Calculated properties

Y5Mg24 (I-43m); DFT (r2SCAN); average net Bader charge per Y atom: 1.13 e
Rb2LiGdBr6 (Fm-3m); r2SCAN+rVV10; average net Bader charge per Rb atom: 0.88 e; average net Bader charge per Li atom: 0.91 e; average net Bader charge per Gd atom: 1.98 e; average net Bader charge per Br atom: -0.78 e
Ni5IrZn4 (P4/mmm); DFT (r2SCAN); average net Bader charge per Ni atom: -0.12 e; average net Bader charge per Ir atom: -0.30 e; average net Bader charge per Zn atom: 0.23 e
CrCmO3 (Pnma); r2SCAN+U; average net Bader charge per Cr atom: 1.85 e; mean net Bader charge per curium atom: 2.11 e; average net Bader charge per O atom: -1.32 e
C13H8F2O (C2/c); r2SCAN+rVV10; average net Bader charge per C atom: 0.14 e; average net Bader charge per H atom: 0.10 e; average net Bader charge per O atom: -1.19 e; average net Bader charge per F atom: -0.69 e
ZrNb2Al4 (I4/mmm); DFT (r2SCAN); average net Bader charge per Zr atom: 1.34 e; average net Bader charge per Nb atom: 0.06 e; average net Bader charge per Al atom: -0.36 e
LaAg4Al (Cmmm); DFT (r2SCAN); average net Bader charge per La atom: 1.56 e; average net Bader charge per Ag atom: -0.61 e; average net Bader charge per Al atom: 0.87 e
BaZn2Sb2 (Pnma); r2SCAN+rVV10; average net Bader charge per Ba atom: 1.34 e; average net Bader charge per Zn atom: 0.26 e; average net Bader charge per Sb atom: -0.93 e
Na2TlYI6 (R3); r2SCAN+rVV10; average net Bader charge per Na atom: 0.87 e; average net Bader charge per Tl atom: 0.61 e; average net Bader charge per Y atom: 1.99 e; average net Bader charge per I atom: -0.72 e
C2H6ClCuSe (P2_1/c); r2SCAN+rVV10; average net Bader charge per Cu atom: 0.50 e; average net Bader charge per C atom: -0.24 e; average net Bader charge per H atom: 0.08 e; average net Bader charge per Se atom: 0.21 e; average net Bader charge per Cl atom: -0.68 e
Cs2MnNp2Se6 (C2/m); r2SCAN+rVV10; average net Bader charge per Cs atom: 0.80 e; average net Bader charge per Mn atom: 1.20 e; average net Bader charge per Np atom: 1.92 e; average net Bader charge per Se atom: -1.11 e
Zn2NpI8 (C2/m); r2SCAN+rVV10; average net Bader charge per Zn atom: 0.79 e; average net Bader charge per Np atom: 1.89 e; average net Bader charge per I atom: -0.43 e
Pd3Te (Fm-3m); DFT (r2SCAN); average net Bader charge per Pd atom: -0.10 e; average net Bader charge per Te atom: 0.31 e
Hf2TiNi2Pd2As4 (Pm); DFT (r2SCAN); average net Bader charge per Hf atom: 1.72 e; average net Bader charge per Ti atom: 1.43 e; average net Bader charge per Ni atom: -0.17 e; average net Bader charge per Pd atom: -0.47 e; average net Bader charge per As atom: -0.90 e
SrBi2F8 (C2/m); DFT (r2SCAN); average net Bader charge per Sr atom: 1.77 e; average net Bader charge per Bi atom: 2.28 e; average net Bader charge per F atom: -0.79 e
Ba3InSb2O9 (P-3m1); DFT (r2SCAN); average net Bader charge per Ba atom: 1.60 e; average net Bader charge per In atom: 1.95 e; average net Bader charge per Sb atom: 2.74 e; average net Bader charge per O atom: -1.36 e
Sr2As6O11 (P1); DFT (r2SCAN); average net Bader charge per Sr atom: 1.71 e; average net Bader charge per As atom: 1.73 e; average net Bader charge per O atom: -1.26 e
Mn(SeO4)2 (C2/m); r2SCAN+rVV10; average net Bader charge per Mn atom: 2.01 e; average net Bader charge per Se atom: 2.86 e; average net Bader charge per O atom: -0.97 e
C14H18N4O2S2Si (C2); r2SCAN+rVV10; average net Bader charge per N atom: -1.56 e; average net Bader charge per H atom: 0.06 e; average net Bader charge per Si atom: 3.30 e; average net Bader charge per C atom: 0.29 e; average net Bader charge per O atom: -1.36 e; average net Bader charge per S atom: 0.28 e
Zn2SiO4 phase II; DFT (r2SCAN); average net Bader charge per Zn atom: 1.37 e; average net Bader charge per Si atom: 3.31 e; average net Bader charge per O atom: -1.51 e
ordered Hf0.75Ti0.25C (Cmmm); DFT (r2SCAN); average net Bader charge per Hf atom: 2.05 e; average net Bader charge per Ti atom: 1.81 e; average net Bader charge per C atom: -1.99 e
Rb6Pd3Br4Cl8 (Amm2); r2SCAN+rVV10; average net Bader charge per Rb atom: 0.86 e; average net Bader charge per Pd atom: 0.57 e; average net Bader charge per Br atom: -0.51 e; average net Bader charge per Cl atom: -0.60 e
Ca4AgZn3 (R-3m); DFT (r2SCAN); average net Bader charge per Ca atom: 1.30 e; average net Bader charge per Ag atom: -1.40 e; average net Bader charge per Zn atom: -1.27 e
CaNiSi2 (P63/mmc); DFT (r2SCAN); average net Bader charge per Ca atom: 1.35 e; average net Bader charge per Ni atom: -0.84 e; average net Bader charge per Si atom: -0.26 e
Sr4AgIn (P2_1/m); DFT (r2SCAN); average net Bader charge per Sr atom: 1.14 e; average net Bader charge per Ag atom: -1.96 e; average net Bader charge per In atom: -2.59 e
SrRhGe2 (Cmcm); DFT (r2SCAN); average net Bader charge per Sr atom: 1.39 e; average net Bader charge per Rh atom: -0.87 e; average net Bader charge per Ge atom: -0.26 e
PtAgZn2 (P4/mmm); DFT (r2SCAN); average net Bader charge per Pt atom: -0.73 e; average net Bader charge per Ag atom: -0.22 e; average net Bader charge per Zn atom: 0.47 e
AgSb4Se7 (P-3m1); r2SCAN+rVV10; average net Bader charge per Ag atom: 0.39 e; average net Bader charge per Sb atom: 1.00 e; average net Bader charge per Se atom: -0.63 e
NiRhAs4 (P2_1/c); DFT (r2SCAN); average net Bader charge per Ni atom: 0.11 e; average net Bader charge per Rh atom: -0.17 e; average net Bader charge per As atom: 0.02 e
Ti8NiSn2 (Cm); DFT (r2SCAN); average net Bader charge per Ti atom: 0.59 e; average net Bader charge per Ni atom: -1.58 e; average net Bader charge per Sn atom: -1.57 e
Sr4Ca4Co5Fe3O24 (P1); r2SCAN+U; average net Bader charge per Sr atom: 1.63 e; average net Bader charge per Ca atom: 1.63 e; average net Bader charge per Co atom: 1.75 e; average net Bader charge per Fe atom: 1.96 e; average net Bader charge per O atom: -1.15 e
YIrSi2 (Cmcm); DFT (r2SCAN); average net Bader charge per Y atom: 1.76 e; average net Bader charge per Ir atom: -2.58 e; average net Bader charge per Si atom: 0.41 e